formula, symmetry, case, method, remark, result
β-gallium oxide, C2/m, "lithium–nitrogen defect pair (Li(Ga)–N(O)), charge 0, spin 1/2, on the O site with 3 Ga at a mean 1.91 Å and the Ga site with 6 O at a mean 2.00 Å, about C1 symmetry, nucleus: Ga with 5 O at 1.94 to 2.03 Å and 1 N at 2.11 Å, 2.11 Å from the atom with the most spin", r²SCAN on HSE06 geometries, -, quadrupole coupling eQVzz/h of ⁶⁹Ga 12.9 MHz; net spin on the atom (in its Voronoi cell) -0.004 electrons
4H-silicon carbide, -, "ruthenium interstitial, net spin 1 μB at charge +1 and 0 μB at charge 0, in a metastable form at charge 0", HISS, one charge is never the lowest (negative U); a lower electronic state was found; such values missed their lab check, emission width at 0 K (hole capture at charge 0) 0.39 eV
pentatungsten trisilicide, I4/mcm, "nitrogen–vacancy defect pair (N(i)–V(W)), vacancy on the 16k W site, in a hole beside the vacant site", DFT (r2SCAN), -, relaxation volume (192-site supercell) 1.3 Å³; distance from the defect atom to the nearest Si atom 1.78 Å; distance from the N defect atom to the center of the vacant site 2.06 Å; Bader charge of the N defect atom -2.13 e
"substitutional indium (In_Hf) near the interface in an amorphous HfO2-on-InGaZn4O7 stack, both layers amorphous", -, "2.6 Å into the amorphous HfO2 from interface 1, at a site bonded to 7 O", hybrid DFT (HSE06), one site in one model, "net spin moment (charge state 0) 1 μB; length of the In atom's shortest bond, to O (charge state 0) 2.125 Å; intrinsic atomic orbital (IAO) charge of the In atom (charge state 0) 1.19 e; largest Hirshfeld spin of one atom, on O (charge state 0) 0.78 μB"